## HfZrO4 [Pc], La on Zr's site next to Sc on Hf's site, polar orthorhombic phase, Hf and Zr in alternate (001) planes, charge -1, spin 1/2, about C1 symmetry, nucleus: Hf with 7 O at 2.03 to 2.26 Å, 3.98 Å from the atom with the most spin
DD-PBE0 on HSE06 geometries results
remark: this charge is never the stable one; the isotropic part lacks core polarization
A_iso(¹⁷⁷Hf): 14.3 MHz
dipolar ¹⁷⁷Hf hyperfine coupling constant T (A∥ = a_iso + 2T): 4.29 MHz

## baddeleyite-type HfO2, Sr(Hf)–Li(i), charge 0, spin 1/2, about C1 symmetry, nucleus: Hf with 7 O at 1.96 to 2.26 Å, 2.26 Å from the atom with the most spin
PBEsol on HSE06 geometries results
remark: this charge is never the stable one; the isotropic part lacks core polarization
A_iso(¹⁷⁷Hf): -13.5 MHz
dipolar ¹⁷⁷Hf hyperfine coupling constant T (A∥ = a_iso + 2T): -0.69 MHz

## alpha-Al2O3, Hf(Al)–Zn(Al), charge -1, spin 1/2, about C1 symmetry, nucleus: Hf with 6 O at 1.96 to 2.20 Å, part of the defect and with the most spin
PBEsol on HSE06 geometries results
remark: hardly checked against measurements for such a metal; the orbital term is left out, and may be large; the isotropic part lacks core polarization
A_iso(¹⁷⁷Hf): -10.2 MHz
dipolar ¹⁷⁷Hf hyperfine coupling constant T (A∥ = a_iso + 2T): -18.1 MHz

## HfSiO4 [I4_1/amd], P(Si)–V(O), charge 0, spin 1/2, about Cs symmetry, nucleus: Hf with 7 O at 2.11 to 2.28 Å, 3.58 Å from the atom with the most spin
PBEsol on HSE06 geometries results
remark: hardly checked against measurements for such a metal; this charge is never the stable one; the orbital term is left out, and may be large; the isotropic part lacks core polarization
A_iso(¹⁷⁷Hf): 86.0 MHz
dipolar ¹⁷⁷Hf hyperfine coupling constant T (A∥ = a_iso + 2T): 7.84 MHz

## alpha-quartz SiO2 [P3_221], Hf(Si)–Hf(Si), charge -1, spin 1/2, about C1 symmetry, nucleus: Hf with 4 O at 1.93 to 1.96 Å, part of the defect, 3.04 Å from the atom with the most spin
PBEsol on HSE06 geometries results
remark: hardly checked against measurements for such a metal; the orbital term is left out, and may be large; the isotropic part lacks core polarization
A_iso(¹⁷⁷Hf): 193 MHz
dipolar ¹⁷⁷Hf hyperfine coupling constant T (A∥ = a_iso + 2T): 14.9 MHz